DFT results

Formula  Symmetry  Case  Method  Remark  Result
In₂Te₅  C2/m  ultrathin sheet, 2 ML  r2SCAN+D3(BJ)  -  ionization potential (IP) 5.1 eV
ordered Zr₀.₅Ti₀.₅B₂  P6/mmm  -  DFT (PBEsol)  -  computed band-gap energy 0.0 eV
Ta₃Se₄(112̄0) surface  P6₃/m  10.0 Å slab  DFT (PBEsol)  -  surface energy γ 1.5 J m⁻²
Cd2Hg8Se3S5Te2  C2  -  r2SCAN meta-GGA  -  average volume per atom 29 Å^3/atom
ordered Hf₃In₀.₇₅Ga₀.₂₅  P4/mmm  Zr_Hf (site 1 of 5), sublattice concentration 1/24  r2SCAN meta-GGA  -  mean density of states in a window of roughly ±0.4 eV centred on EF 0.785 states/eV per atom
ordered AlP₀.₅As₀.₅  P6̄m2  S_As, sublattice concentration 1/9  rev-vdW-DF2  doubtful: it includes the strain energy of another functional's geometry  substitution energy -1.6 eV
CaSnO₃(100) surface  Pnma  11.4 Å slab  DFT-LDA  -  electron affinity χ 5.1 eV
ordered In₀.₃₇₅Ga₀.₅Al₀.₁₂₅Sb  Pm  neutral Inᵢ, 32-atom supercell, referenced to the pure elements  r2SCAN+SOC  doubtful: it includes the strain energy of another functional's geometry  formation energy 2.5 eV
K₂AuCoO₄(010) surface  Amm2  8.8 Å slab  HSE06 hybrid DFT  -  electron affinity χ 1.6 eV
ordered Ta₁.₅Nb₀.₅V₃Si₃  Amm2  Pb_V (14-fold site), Pb doping level: 16.7%  r2SCAN meta-GGA  -  a 4.942 Å; lattice parameter b 12.77 Å; lattice constant c 7.477 Å; mean distance between the dopant and its 14 nearest neighbours 3.018 Å; relative change in volume per atom 5.084 %
TiNb₄Ge₃(101) surface  I4/mcm  11.2 Å slab  HSE06 hybrid DFT  -  electron work function 4.1 eV
YSc₄In₂N₇  C2/m  Hf_Sc (site 2 of 2), sublattice concentration 1/8  DFT (PBEsol)  -  computed maximum gap around the Fermi energy 0.745 eV; computed E_LUMO − E_HOMO 0.000 eV
Ac₂SiBr₂  P3̄m1  ultrathin sheet, 1-layer slab  r2SCAN+D3(BJ)  -  ⟨dNN⟩ 3.193 Å; thickness between the outermost atoms 7.130 Å; a 4.596 Å
K₂MgGeSe₄  I4̄2m  -  DFT (PBEsol)  -  polycrystalline shear modulus in the Voigt-Reuss-Hill approximation 13.71 GPa; Young's modulus (Voigt–Reuss–Hill average) 34.67 GPa; elastic stiffness constant C11 43.28 GPa; elastic stiffness constant C12 12.52 GPa; elastic stiffness constant C13 10.26 GPa
SbSeS  Cm  -  r2SCAN+D4  -  computed band-gap energy 1.1 eV
LiCa₂TcH₆  Fm3̄m  Fe_Tc, sublattice concentration 1/4  TASK  -  net μ_spin per cell 1.002 μB; maximum local spin moment 0.966 μB
Sc₃Rh₄Ga  R3̄m  Cu_Rh (8-fold site), sublattice concentration 1/16  r2SCAN meta-GGA  -  substitution energy 1.9 eV
ordered Ta₁.₇₅Nb₀.₂₅N  P3m1  neutral V_Ta (site 6 of 7), 48-atom supercell, referenced to the pure elements  r2SCAN+SOC  doubtful: it includes the strain energy of another functional's geometry  formation energy 2.2 eV
Sr₅MgZn₂  Fmmm  neutral Zn_Mg, 32-atom supercell, referenced to the pure elements  DFT (PBEsol)  -  formation energy 0.0 eV
ordered Sn₀.₁Ge₀.₃Si₀.₆  Imm2  -  M06-SX  -  computed maximum gap around the Fermi energy 0.584 eV; computed E_LUMO − E_HOMO 0.584 eV
Sr₂ZnPAs(110) surface  Cmc2₁  16.3 Å slab  optB86b-vdW  -  electron affinity χ 2.3 eV
FrCrSe₂  R3m  As_Se (site 1 of 2), sublattice concentration 1/14  mBJ  -  computed maximum gap around the Fermi energy 0.730 eV; computed E_LUMO − E_HOMO 0.671 eV
SrIn₆Ga₂  P4/mmm  Pb_Ga, sublattice concentration 1/8  r2SCAN meta-GGA  -  substitution energy 0.4 eV
AgFeS₂O₈  C2/m  -  r2SCAN meta-GGA  not the ground state  a 8.089 Å; lattice parameter b 5.210 Å; lattice constant c 7.260 Å